DFT results

[r²SCAN] AlTaO4 (Pnc2): hole Fröhlich coupling constant = 3.71, polaron binding energy E_p (holes) = 331 meV, average ħω_LO = 84 meV